Simulation summary

Al1 Ga1 La2 O6 (No. 148) by PBE0 (remark: doubtful: it includes the strain energy of another functional's geometry) => ΔE_mix vs. R-3c LaGaO3 and R-3c LaAlO3 3.568 meV per atom